DFT results

CH2CH2I adsorbed on Rh(111) precovered with 3.0 PF3 per nm², 1.01 nm² cell / rev-vdW-DF2 (remark: an adsorbed state may be short-lived) / net adsorbate charge (Bader partitioning of the electron density) 0.24 e / adsorption-induced work function change -0.45 eV / highest unscaled harmonic adsorbate frequency ω_max 3057 cm-1
SiH3Cl adsorbed on Si-terminated C54-TiSi2(111) precovered with 3.9 (Cp) per nm², simulation cell of 1.82 nm² in the surface plane / rev-vdW-DF2 (remark: the layer has a lower arrangement that the search missed) / net adsorbate charge (Bader partitioning of the electron density) -0.03 e / adsorption-induced work function change 0.15 eV / highest unscaled harmonic adsorbate frequency ω_max 2220 cm-1
H adatom on Co/Si-terminated CoSi(100) at an initial P coverage of 5.1 nm⁻², simulation cell of 1.56 nm² in the surface plane / rev-vdW-DF2 / net adsorbate charge (Bader partitioning of the electron density) -0.40 e / adsorption-induced work function change -0.04 eV / highest unscaled harmonic adsorbate frequency ω_max 1586 cm-1
N2 adsorbed on hydroxylated wurtzite ZnO(0001) with 5.6 bridging OH per nm², 0.92 intact molecules per nm² / r2SCAN+rVV10 (remark: the slab has an unscreened polarization field) / Bader net charge on the adsorbed molecule or its fragments -0.03 e / vacuum level shift ΔE_vac due to adsorption 0.00 eV
MeCp adsorbed on Al-terminated D023-ZrAl3(110) / rev-vdW-DF2 / net adsorbate charge (Bader partitioning of the electron density) -0.80 e / ΔΦ upon adsorption (1 adsorbate per 1.47 nm²) -0.25 eV / highest unscaled harmonic adsorbate frequency ω_max 3119 cm-1
SiH4 adsorbed on Ru/Si-terminated CsCl-type RuSi(110) precovered with 2.1 tmm per nm², 0.97 nm² cell, tmm: trimethylenemethane / rev-vdW-DF2 (remark: it may split as it lands) / net adsorbate charge (Bader partitioning of the electron density) 0.04 e / adsorption-induced work function change -0.13 eV / highest unscaled harmonic adsorbate frequency ω_max 2113 cm-1
SiH3 precursor or reactant on an unpassivated monoclinic ZrO2(-111) surface, 0.75 intact molecules per nm² / r2SCAN+rVV10 / Bader net charge on the adsorbed molecule or its fragments 0.81 e / vacuum level shift ΔE_vac due to adsorption -0.03 eV / size of the Hirshfeld-partitioned spin moment on the adsorbed species 0.03 Bohr magnetons
Ta(CH3OH)(CH3O)4N adsorbed on (10-11)-oriented ε-TaN terminated by nitrogen atoms / rev-vdW-DF2 (remark: some starts fell apart, so it may be short-lived) / net adsorbate charge (Bader partitioning of the electron density) -1.36 e / ΔΦ upon adsorption (1 adsorbate per 1.96 nm²) -0.73 eV / highest unscaled harmonic adsorbate frequency ω_max 3040 cm-1